First-principles data

compound & symmetry & system & theory & remark & result \\
\hline
Zr4PtGa3 & Pmm2 & Au substituting for Pt, 1 in 4 & HSE06 & - & DOS near E$_F$ (about ±0.4 eV) 0.493 states/eV per atom \\
ScCuSnS$_3$ & Cmc2$_1$, #36 & - & r2SCAN & - & mean atomic volume 20.4 Å³ per atom \\
Nb$_3$In & Pm$\bar{3}$n, #223 & Mo at the Nb position, 1 in 24 & HSE06 & - & DOS near E$_F$ (about ±0.4 eV) 0.956 states/eV per atom \\
Sc$_4$TiN$_5$ & I4/mmm, #139 & - & PET-OMAD-S (machine-learned potential) & without LO-TO splitting & highest optical phonon frequency at Γ 643 cm⁻¹ \\
Cr$_4$AgZnSe$_8$ & I$\bar{4}$m2, #119 & I at the Se position (next to 1 Ag and 3 Cr), 1 in 16 & r2SCAN & - & a-axis length 7.554 Å; c-axis length 10.69 Å; average of the 4 shortest interatomic distances from the doping site 2.783 Å; relative change in volume per atom 2.155 % \\
MnAl2 & Fddd & (010) surface, 3.9 Å film & PBEsol+DMFT & - & computed VBM–CBM gap 0.00 eV \\
W$_2$Co$_3$Ni$_3$ & R32, #155 & (10$\bar{1}$0) surface plane, 5.8 Å film & PBEsol & - & surface energy per unit area 3.02 J/m2 \\
GdTlSe$_2$ & R$\bar{3}$m, #166 & (11$\bar{2}$0) surface plane, 8.3 Å film & PBEsol & - & surface energy per unit area 0.60 J/m2 \\
Ga$_7$P$_2$As$_2$Sb$_3$ & P1, #1 & Cd at the Ga position (next to 4 Sb), 1 in 14 & r2SCAN & - & a-axis length 4.066 Å; b-axis length 5.819 Å; c-axis length 15.01 Å; average of the 4 shortest interatomic distances from the doping site 2.730 Å; relative change in volume per atom 0.891 % \\
Ba$_3$CaMg & Cmcm, #63 & (001) surface plane, 6.2 Å film & r2SCAN & - & DOS near E$_F$ (about ±0.2 eV) 1.190 states/eV per atom \\
HfCoGe & P$\bar{6}$2m, #189 & - & PBEsol & - & computed VBM–CBM gap 0.00 eV \\
As1 Br6 K1 Li2 & R$\bar{3}$, rhombohedral & (11$\bar{2}$0) facet, 13.4 Å film & HSEsol & - & computed direct band gap 3.607 eV \\